GGA-PBEsol run on TaHf3C4 in Pm-3m finished: bulk modulus B0 = 277 GPa
PET-OMat-S (machine-learned potential) run on Hf2ZrN2 in R3m, at 10 GPa finished: atomic volume = 14 Å³/atom
rev-vdW-DF2 run on Zr2Sn3SSe9 in P3m1 finished: heat of formation = -0.8 eV atom⁻¹
HSEsol run on ZnCd2Se2Te in P3m1 finished: calculated band gap = 1.3 eV